Within r2SCAN, the (0001) surface of Ta2Cr2C3 (R-3m) is found to have a vacuum work function of 4.1 eV.
W2Tc3Al (P4/mmm) was studied in r2SCAN, where its magnetization M equals 0.0 μB per atom.
Within r2SCAN, Li5Ba3Cd2 (P4/mbm) is found to have an E_form of -0.1 eV atom⁻¹.
Within r2SCAN+rVV10, the (0001) surface of YZnSn (P63/mmc) is found to have a surface energy σ of 1.4 J/m2.